At the r²SCAN+rVV10 level, ZrPu2Rb3Se6 (C2/m) shows a modulus of the Pu atomic spin moment with SO coupling of 4.79 Bohr magnetons, a modulus of the Zr atomic spin moment with SO coupling of 0.30 Bohr magnetons and a net μ_spin (SOC) of 10.68 μB per formula unit. At the r²SCAN level, Na4Ce3BiS8 (R-3m) shows a modulus of the Ce atomic spin moment with SO coupling of 0.98 Bohr magnetons and a net μ_spin (SOC) of 0.99 μB per formula unit. At the r²SCAN+rVV10 level, AmO2(H2AsO4)2·H2O (C2/c) shows a modulus of the Am atomic spin moment with SO coupling of 2.42 Bohr magnetons and a net μ_spin (SOC) of 2.88 μB per formula unit. According to r²SCAN, U2NiLiS5 (Cmc21) has a modulus of the Ni atomic spin moment with SO coupling of 0.92 Bohr magnetons and a modulus of the U atomic spin moment with SO coupling of 1.93 Bohr magnetons. According to r²SCAN, Ac3Cu2CmO8 (P4mm) has a modulus of the Cu atomic spin moment with SO coupling of 0.38 Bohr magnetons and a Cm-site μ_spin magnitude (incl. SO coupling) of 6.07 Bohr magnetons. At the r²SCAN level, HfVRhAl (F-43m) shows a modulus of the V atomic spin moment with SO coupling of 2.40 Bohr magnetons and a net μ_spin (SOC) of 3.00 μB per formula unit. At the r²SCAN+U level, Na3Tl2NiO6 (C2/m) shows a modulus of the Ni atomic spin moment with SO coupling of 1.07 Bohr magnetons. According to r²SCAN+rVV10, K3LiU2Te6 (C2/m) has a modulus of the U atomic spin moment with SO coupling of 2.07 Bohr magnetons and a net μ_spin (SOC) of 3.82 μB per formula unit. At the r²SCAN level, Pu2PdK3O9 (P-3m1) shows a modulus of the Pd atomic spin moment with SO coupling of 0.37 Bohr magnetons, a modulus of the Pu atomic spin moment with SO coupling of 2.06 Bohr magnetons and a net μ_spin (SOC) of 4.67 μB per formula unit. According to r²SCAN, Pu2AgF8 (C2/m) has a modulus of the Pu atomic spin moment with SO coupling of 3.82 Bohr magnetons and a net μ_spin (SOC) of 8.68 μB per formula unit. According to r²SCAN+rVV10, CuN4H12I4 (C2/m) has a modulus of the Cu atomic spin moment with SO coupling of 0.65 Bohr magnetons and a net μ_spin (SOC) of 1.00 μB per formula unit. At the r²SCAN+U level, MoNbRa2O6 (Fm-3m) shows a modulus of the Mo atomic spin moment with SO coupling of 1.71 Bohr magnetons. According to r²SCAN+U+rVV10, NaSn2VBr8 (P2/m) has a modulus of the V atomic spin moment with SO coupling of 1.86 Bohr magnetons. At the r²SCAN level, ThB12H12 (Cc) shows a modulus of the Th atomic spin moment with SO coupling of 0.47 Bohr magnetons. According to r²SCAN, LiAc2RuO6 (C2/m) has a modulus of the Ru atomic spin moment with SO coupling of 1.54 Bohr magnetons. At the r²SCAN level, Tl3Cu2Cl4F2 (I4/mmm) shows a modulus of the Cu atomic spin moment with SO coupling of 0.22 Bohr magnetons. At the r²SCAN level, Cr2MnTe4 (Fdd2) shows a modulus of the Mn atomic spin moment with SO coupling of 4.19 Bohr magnetons, a modulus of the Cr atomic spin moment with SO coupling of 3.48 Bohr magnetons, a modulus of the Te atomic spin moment with SO coupling of 0.16 Bohr magnetons and a net μ_spin (SOC) of 11.05 μB per formula unit. According to r²SCAN, AcCuO3 (Pm-3m) has a modulus of the Cu atomic spin moment with SO coupling of 0.65 Bohr magnetons. At the r²SCAN level, AuNi7 (Fm-3m) shows a modulus of the Ni atomic spin moment with SO coupling of 0.79 Bohr magnetons and a net μ_spin (SOC) of 5.20 μB per formula unit. At the r²SCAN+U level, K2GaPuBr6 (P21/c) shows a modulus of the Pu atomic spin moment with SO coupling of 4.64 Bohr magnetons and a net μ_spin (SOC) of 4.85 μB per formula unit. According to r²SCAN, Au5TiSc4 (P4/mmm) has a modulus of the Ti atomic spin moment with SO coupling of 1.02 Bohr magnetons and a net μ_spin (SOC) of 1.46 μB per formula unit. At the r²SCAN level, Pt9Ni2Fe (P4/mmm) shows a modulus of the Fe atomic spin moment with SO coupling of 3.53 Bohr magnetons, a modulus of the Ni atomic spin moment with SO coupling of 0.96 Bohr magnetons, a modulus of the Pt atomic spin moment with SO coupling of 0.28 Bohr magnetons and a net μ_spin (SOC) of 7.71 μB per formula unit. At the r²SCAN+rVV10 level, TaCoTe3 (P21/m) shows a modulus of the Co atomic spin moment with SO coupling of 1.59 Bohr magnetons. At the r²SCAN level, Pt2Ni6Fe (C2/m) shows a modulus of the Fe atomic spin moment with SO coupling of 3.17 Bohr magnetons, a modulus of the Ni atomic spin moment with SO coupling of 0.81 Bohr magnetons, a modulus of the Pt atomic spin moment with SO coupling of 0.27 Bohr magnetons and a net μ_spin (SOC) of 8.04 μB per formula unit.